First-principles data

| compound | symmetry | method | refractive index at 589 nm (along a) | refractive index at 589 nm (along b) | refractive index at 589 nm (along c) |
|---|---|---|---|---|---|
| CuRb<sub>2</sub>Se<sub>4</sub>Ta | Fddd | r2SCAN+rVV10 shifted to the HSE06 gap | 2.53 | 2.35 | 2.30 |